{"compound": "amorphous SiOₓ with x = 1.5 (modelled as Si44O66)", "system": "reaction Si-Si + HCl → Si-Cl + H-Si of one molecule with one Si-Si bond, at one 2.38 Å bond picked for a low transition state, with the attacked Si bonded to 3 O and 1 Si, and the leaving Si to 2 O and 2 Si at angles of 108°, 108° and 115° to the bond, at the transition state", "method": "r2SCAN+rVV10", "remark": "the glass is a bond-switching model; other bonds change too; the highest of 2 saddles", "imag. freq. (rest of host fixed) [cm^-1]": 613, "interatomic distance between the attacked and leaving silicon atoms [Å]": 2.71, "internuclear distance r between the attacked silicon and the chlorine of the attacking molecule [Å]": 3.31, "distance between the attacking molecule's chlorine and the transferring hydrogen [Å]": 1.83, "distance between the leaving Si and the transferred H [Å]": 1.77}
{"compound": "silicon-rich hydrogenated amorphous silicon nitride (SiN:H) with 13% H (modelled as Si52N56H16)", "system": "reaction Si-Si + H2 → Si-H + H-Si of one molecule with one Si-Si bond, at one 2.37 Å bond picked as typical, with the attacked Si bonded to 2 N and 2 Si, and the leaving Si to 1 H, 2 N and 1 Si at angles of 100°, 114° and 119° to the bond, at the transition state", "method": "r2SCAN+rVV10", "remark": "the glass is a bond-switching model; other bonds change too; the highest of 2 saddles; a higher saddle may lie on the way", "imag. freq. (rest of host fixed) [cm^-1]": 635, "interatomic distance between the attacked and leaving silicon atoms [Å]": 3.01, "Si–H distance (attacked atom to the molecule's attacking atom) [Å]": 1.60, "interatomic distance between the reacting molecule's attacking H and the migrating H [Å]": 2.13, "distance between the leaving Si and the transferred H [Å]": 2.12}
{"compound": "amorphous SiO2 with one OH group per six Si atoms (Si36O75H6 model)", "system": "reaction Si-OH + CH3OH → Si-OCH3 + H2O of one molecule with one Si-OH bond, at one 1.61 Å bond picked as typical, with the attacked Si bonded to 4 O, and the leaving O to 1 H and 1 Si at an angle of 122° to the bond, at the transition state", "method": "r2SCAN+rVV10", "remark": "the glass is a bond-switching model; the highest of 2 saddles", "imag. freq. (rest of host fixed) [cm^-1]": 105, "Si···O separation of the attacked centre and the leaving atom [Å]": 2.60, "internuclear distance r between the attacked silicon and the oxygen of the attacking molecule [Å]": 1.65, "distance between the attacking molecule's oxygen and the transferring hydrogen [Å]": 1.93, "distance between the leaving O and the transferred H [Å]": 0.97}
{"compound": "BPSG dielectric containing three boron and two phosphorus atoms per 14 silicon atoms (represented by Si28B6P4O75)", "system": "reaction P-O + H2S → P-SH + H-O of one molecule with one P-O bond, at one P–O bond, 1.58 Å long, picked to give a low transition state, the attacked P bound to 4 O and the leaving O bound to 1 P and 1 Si at 131° to the bond, taken at the TS", "method": "r2SCAN+rVV10", "remark": "the glass is a bond-switching model; other bonds change too; the highest of 2 saddles; a higher saddle may lie on the way", "imag. freq. (rest of host fixed) [cm^-1]": 74, "P···O separation of the attacked centre and the leaving atom [Å]": 2.21, "internuclear distance r between the attacked phosphorus and the sulfur of the attacking molecule [Å]": 2.08, "distance between the attacking molecule's sulfur and the transferring hydrogen [Å]": 3.56, "distance between the leaving O and the transferred H [Å]": 1.62}